DFT results

compound	space group	method	result
Y2Fe5Al5	Pmmm, orthorhombic	r²SCAN	distance between the nearest iron and aluminum atoms 2.52 angstrom; Fe–Fe nearest-neighbor distance 2.56 angstrom; Al–Al nearest-neighbor distance 2.65 angstrom; distance between the nearest yttrium and aluminum atoms 2.89 angstrom
Gd2YMg3AgAu2	Amm2, orthorhombic	r²SCAN	distance between the nearest magnesium and silver atoms 2.78 angstrom; distance between the nearest magnesium and gold atoms 2.94 angstrom; distance between the nearest yttrium and gold atoms 3.07 angstrom; distance between the nearest gadolinium and gold atoms 3.08 angstrom
Cd2PdO4	Pbam	r²SCAN	distance between the nearest palladium and oxygen atoms 2.00 angstrom; distance between the nearest cadmium and oxygen atoms 2.30 angstrom
CoTiF6	C2/m, monoclinic	r2SCAN+U	distance between the nearest titanium and fluorine atoms 1.87 angstrom; distance between the nearest cobalt and fluorine atoms 2.03 angstrom
NdIr3B2	P6/mmm, hexagonal	r²SCAN	distance between the nearest iridium and boron atoms 2.23 angstrom; Nd–Nd nearest-neighbor distance 3.12 angstrom
La3Ru2Pd	P4/mmm, tetragonal	r²SCAN	distance between the nearest lanthanum and ruthenium atoms 3.06 angstrom; distance between the nearest lanthanum and palladium atoms 3.18 angstrom
Sc3Ni4Si4	Immm, orthorhombic	r²SCAN	distance between the nearest nickel and silicon atoms 2.35 angstrom; distance between the nearest scandium and silicon atoms 2.72 angstrom
Na2PbReCl8	P2/m, monoclinic	r2SCAN+rVV10	distance between the nearest rhenium and chlorine atoms 2.37 angstrom; distance between the nearest sodium and chlorine atoms 2.67 angstrom; distance between the nearest lead and chlorine atoms 2.74 angstrom
LaAu3In7	R-3c, rhombohedral	r²SCAN	distance between the nearest gold and indium atoms 2.79 angstrom; distance between the nearest lanthanum and indium atoms 3.56 angstrom
SrAgHg2F8	I-4m2	r²SCAN	distance between the nearest silver and fluorine atoms 2.37 angstrom; distance between the nearest mercury and fluorine atoms 2.40 angstrom; distance between the nearest strontium and fluorine atoms 2.47 angstrom
Hf4SiC2P	P-6m2, hexagonal	r²SCAN	distance between the nearest hafnium and carbon atoms 2.30 angstrom; distance between the nearest hafnium and phosphorus atoms 2.61 angstrom; distance between the nearest hafnium and silicon atoms 2.80 angstrom
BaSr2Au	R3m	r²SCAN	distance between the nearest strontium and gold atoms 3.12 angstrom; distance between the nearest barium and strontium atoms 4.54 angstrom
Sr5Au2In	I4/mcm, tetragonal	r²SCAN	Au–Au nearest-neighbor distance 2.98 angstrom; distance between the nearest strontium and gold atoms 3.29 angstrom; distance between the nearest strontium and indium atoms 3.60 angstrom
AlSb2Se2Cl4	P-1, triclinic	r2SCAN+rVV10	distance between the nearest aluminum and chlorine atoms 2.13 angstrom; distance between the nearest antimony and selenium atoms 2.62 angstrom
SrAuBi	P-6m2, hexagonal	r2SCAN+rVV10	distance between the nearest gold and bismuth atoms 2.76 angstrom; distance between the nearest strontium and gold atoms 3.58 angstrom
CrRh12Ir3	P4/mmm, tetragonal	r²SCAN	distance between the nearest chromium and rhodium atoms 2.68 angstrom; distance between the nearest rhodium and iridium atoms 2.68 angstrom; Rh–Rh nearest-neighbor distance 2.68 angstrom
Na(ClO2)F2	Cmcm, orthorhombic	r²SCAN	distance between the nearest chlorine and oxygen atoms 1.43 angstrom; distance between the nearest chlorine and fluorine atoms 1.99 angstrom; distance between the nearest sodium and fluorine atoms 2.26 angstrom
Zr5In4	P63/mcm, hexagonal	r²SCAN	distance between the nearest zirconium and indium atoms 2.94 angstrom; Zr–Zr nearest-neighbor distance 3.00 angstrom
ThCo2GeC	Cmcm, orthorhombic	r²SCAN	distance between the nearest cobalt and carbon atoms 1.79 angstrom; distance between the nearest cobalt and germanium atoms 2.46 angstrom; distance between the nearest thorium and carbon atoms 2.68 angstrom
TlCdMnBr5	C2/c, monoclinic	r2SCAN+U+rVV10	distance between the nearest manganese and bromine atoms 2.50 angstrom; distance between the nearest cadmium and bromine atoms 2.66 angstrom; distance between the nearest thallium and bromine atoms 3.26 angstrom
C2H7MnO8P	P21/c, monoclinic	r2SCAN+U+rVV10	distance between the nearest hydrogen and oxygen atoms 0.98 angstrom; distance between the nearest hydrogen and carbon atoms 1.10 angstrom; distance between the nearest carbon and oxygen atoms 1.25 angstrom; distance between the nearest phosphorus and oxygen atoms 1.50 angstrom; distance between the nearest manganese and oxygen atoms 2.07 angstrom
Zr4PtCu	Cmmm, orthorhombic	r²SCAN	distance between the nearest zirconium and copper atoms 2.87 angstrom; distance between the nearest zirconium and platinum atoms 2.87 angstrom
TiCuAl	P-62m, hexagonal	r²SCAN	distance between the nearest copper and aluminum atoms 2.45 angstrom; distance between the nearest titanium and copper atoms 2.65 angstrom
Sr2AgGe3	Fmmm, orthorhombic	r²SCAN	Ge–Ge nearest-neighbor distance 2.46 angstrom; distance between the nearest silver and germanium atoms 2.54 angstrom; distance between the nearest strontium and germanium atoms 3.36 angstrom; distance between the nearest strontium and silver atoms 3.42 angstrom
La2Ir3AuGe4	P-4m2, tetragonal	r²SCAN	distance between the nearest iridium and germanium atoms 2.44 angstrom; distance between the nearest gold and germanium atoms 2.59 angstrom; distance between the nearest lanthanum and germanium atoms 3.26 angstrom
CaCuAs2O7	P21/c, monoclinic	r²SCAN	distance between the nearest arsenic and oxygen atoms 1.66 angstrom; distance between the nearest copper and oxygen atoms 1.93 angstrom; distance between the nearest calcium and oxygen atoms 2.34 angstrom
Zr2BiTe	P21/c, monoclinic	r2SCAN+rVV10	distance between the nearest zirconium and tellurium atoms 2.87 angstrom; distance between the nearest zirconium and bismuth atoms 2.92 angstrom
C11H7NO2	P-1, triclinic	r2SCAN+rVV10	distance between the nearest carbon and hydrogen atoms 1.07 angstrom; C–C nearest-neighbor distance 1.20 angstrom; distance between the nearest carbon and oxygen atoms 1.21 angstrom; distance between the nearest carbon and nitrogen atoms 1.37 angstrom
C14H16N2O6	P21/c	r2SCAN+rVV10	distance between the nearest hydrogen and nitrogen atoms 1.02 angstrom; distance between the nearest carbon and hydrogen atoms 1.08 angstrom; distance between the nearest carbon and oxygen atoms 1.21 angstrom; C–C nearest-neighbor distance 1.39 angstrom
Sm2Mn3Sb4S12	P-1	r²SCAN	distance between the nearest manganese and sulfur atoms 2.43 angstrom; distance between the nearest antimony and sulfur atoms 2.47 angstrom; distance between the nearest samarium and sulfur atoms 2.87 angstrom
Ca2Cu2Ge3	Cmcm, orthorhombic	r²SCAN	Ge–Ge nearest-neighbor distance 2.45 angstrom; distance between the nearest copper and germanium atoms 2.47 angstrom; distance between the nearest calcium and germanium atoms 2.99 angstrom
CuIn2Te4	C2/m, monoclinic	r2SCAN+rVV10	distance between the nearest copper and tellurium atoms 2.68 angstrom; distance between the nearest indium and tellurium atoms 2.78 angstrom